Calculated properties

Formula & Case & Functional & Remark & Isotropic ¹⁷O HFCC [MHz] & ¹⁷O anisotropic HFCC A$_{aniso}$ (A∥ = A$_{iso}$ + 2A_aniso) [MHz] & ¹⁷O C$_Q$ [MHz] & Quadrupole asymmetry parameter & N↑ − N↓ in the atom's Voronoi cell [electrons] & Site-projected net spin of s character (PAW sphere) [electrons] \\
\hline
m-HfO$_2$ & Si-on-Hf substitution adjacent to a Nb-on-Hf substitution (Si$_{Hf}$–Nb$_{Hf}$), charge -2, spin 1/2, about C1 symmetry, nucleus: O with 3 Hf at 2.07 to 2.13 Å, 3.94 Å from the atom with the most spin & HSE06 & may be spin-contaminated & 41.7 & 4.42 & 0.97 & 0.48 & -0.048 & -0.005 \\